DFT results

Compound  Space group  Case  Functional  Remark  Result
InAlPBi  P3m1  -  MACE-MPA-0 (machine-learned potential)  without LO-TO splitting  top zone-centre optical mode 347 cm⁻¹
ordered Ca0.5Sr0.5SnO3  P4/mmm  with the lattice vectors of CaSrTi2O6  DFT-LDA  -  calculated smallest direct gap 4.430 eV
NbRu  P4/mmm  pressure: 12 GPa  DFT (PBEsol)  without LO-TO splitting  top zone-centre optical mode 178 cm⁻¹
ordered Ta0.5Nb0.5MoAs2  Pm  -3.6% equibiaxial strain in (001)  DFT (PBE)  -  electronic density of states near the Fermi level (within about 0.2 eV) 0.561 states/eV per atom; strain energy per atom 29.22 meV/atom; average in-plane stress (σxx + σyy)/2 (tensile > 0) -7.861 GPa